Simulation summary

tungsten mononitride [Pm-3m, No. 221], Si solute, chemical potentials bounded by the elemental phases or spontaneous vacancy formation, competing compounds not considered
functional: PBEsol on r2SCAN geometries
remark: not checked against measurements; this route is in doubt
equilibrium Ea for interstitial diffusion from the ground-state site, W-rich: 6.93 eV
equilibrium Ea for interstitial diffusion from the ground-state site, N-rich: 6.93 eV

tantalum [P42/mnm, No. 136], Co solute
functional: PBEsol on r2SCAN geometries
remark: the same calculation in r2SCAN missed its lab check
equilibrium interstitial diffusion activation energy Q, measured from its lowest-energy site: 2.73 eV

Nb2N [P-31m], dissolved Ag, rich limits set by the pure elements or spontaneous vacancies, ignoring other compounds
functional: r2SCAN
remark: not checked against measurements
equilibrium Ea for interstitial diffusion from the ground-state site, Nb-rich: 4.78 eV
equilibrium Ea for interstitial diffusion from the ground-state site, N-rich: 6.36 eV

tantalum disilicide [P6222, No. 180], Mo solute, chemical potentials bounded by the elemental phases or spontaneous vacancy formation, competing compounds not considered
functional: PBEsol on r2SCAN geometries
remark: not checked against measurements
equilibrium Ea for interstitial diffusion from the ground-state site, Ta-rich: 6.03 eV
equilibrium Ea for interstitial diffusion from the ground-state site, Si-rich: 7.78 eV

CoSi2 [Fm-3m], dissolved Na, rich limits set by the pure elements or spontaneous vacancies, ignoring other compounds
functional: r2SCAN
remark: not checked against measurements
equilibrium Ea for interstitial diffusion from the ground-state site, Co-rich: 2.53 eV
equilibrium Ea for interstitial diffusion from the ground-state site, Si-rich: 2.39 eV

nickel monosilicide [Pnma, No. 62], Ge solute, chemical potentials bounded by the elemental phases or spontaneous vacancy formation, competing compounds not considered
functional: RPBE on r2SCAN geometries
remark: not checked against measurements
equilibrium Ea for interstitial diffusion from the ground-state site, Ni-rich: 5.16 eV
equilibrium Ea for interstitial diffusion from the ground-state site, Si-rich: 4.24 eV

titanium nitride [Fm-3m, No. 225], Al solute, chemical potentials bounded by the elemental phases or spontaneous vacancy formation, competing compounds not considered
functional: RPBE on r2SCAN geometries
remark: not checked against measurements
equilibrium Ea for interstitial diffusion from the ground-state site, Ti-rich: 8.84 eV
equilibrium Ea for interstitial diffusion from the ground-state site, N-rich: 10.60 eV

zirconium nitride [Fm-3m, No. 225], Pt solute, chemical potentials bounded by the elemental phases or spontaneous vacancy formation, competing compounds not considered
functional: RPBE on r2SCAN geometries
remark: not checked against measurements
equilibrium Ea for interstitial diffusion from the ground-state site, Zr-rich: 7.28 eV
equilibrium Ea for interstitial diffusion from the ground-state site, N-rich: 6.96 eV

Ta4N3 [I4/mmm, No. 139], Ru solute, ordered alloy, μ at each rich limit fixed by the pure element or where vacancies form spontaneously, secondary phases not included
functional: RPBE on r2SCAN geometries
remark: not checked against measurements; this route is in doubt
equilibrium Ea for interstitial diffusion from the ground-state site, Ta-rich: 6.44 eV
equilibrium Ea for interstitial diffusion from the ground-state site, N-rich: 6.53 eV

NbN [P-6m2], dissolved Co, rich limits set by the pure elements or spontaneous vacancies, ignoring other compounds
functional: RPBE on r2SCAN geometries
remark: not checked against measurements
equilibrium Ea for interstitial diffusion from the ground-state site, Nb-rich: 5.93 eV
equilibrium Ea for interstitial diffusion from the ground-state site, N-rich: 7.84 eV

ZrB2 [P6/mmm], dissolved Co, rich limits set by the pure elements or spontaneous vacancies, ignoring other compounds
functional: r2SCAN
remark: not checked against measurements; may not be converged with the cell's size; this route is in doubt
equilibrium Ea for interstitial diffusion from the ground-state site, Zr-rich: 6.47 eV
equilibrium Ea for interstitial diffusion from the ground-state site, B-rich: 6.46 eV

pentatitanium trisilicide [P63/mcm, No. 193], Al solute, chemical potentials bounded by the elemental phases or spontaneous vacancy formation, competing compounds not considered
functional: r2SCAN
remark: not checked against measurements
equilibrium Ea for interstitial diffusion from the ground-state site, Ti-rich: 3.96 eV
equilibrium Ea for interstitial diffusion from the ground-state site, Si-rich: 3.23 eV

molybdenum monocarbide [P-6m2, No. 187], Cu solute, chemical potentials bounded by the elemental phases or spontaneous vacancy formation, competing compounds not considered
functional: r2SCAN
remark: not checked against measurements
equilibrium Ea for interstitial diffusion from the ground-state site, Mo-rich: 4.52 eV
equilibrium Ea for interstitial diffusion from the ground-state site, C-rich: 4.94 eV

Nb4N3 [I4/mmm, No. 139], Co solute, chemical potentials bounded by the elemental phases or spontaneous vacancy formation, competing compounds not considered
functional: PBEsol on r2SCAN geometries
remark: not checked against measurements
equilibrium Ea for interstitial diffusion from the ground-state site, Nb-rich: 3.88 eV
equilibrium Ea for interstitial diffusion from the ground-state site, N-rich: 5.36 eV

NbC [Fm-3m], dissolved Al, rich limits set by the pure elements or spontaneous vacancies, ignoring other compounds
functional: optB86b-vdW on r2SCAN geometries
remark: not checked against measurements; this route is in doubt
equilibrium Ea for interstitial diffusion from the ground-state site, Nb-rich: 8.55 eV
equilibrium Ea for interstitial diffusion from the ground-state site, C-rich: 8.68 eV

tungsten disilicide [I4/mmm, No. 139], Ni solute, chemical potentials bounded by the elemental phases or spontaneous vacancy formation, competing compounds not considered
functional: RPBE on r2SCAN geometries
remark: not checked against measurements; may not be converged with the cell's size; this route is in doubt
equilibrium Ea for interstitial diffusion from the ground-state site, W-rich: 4.92 eV
equilibrium Ea for interstitial diffusion from the ground-state site, Si-rich: 4.73 eV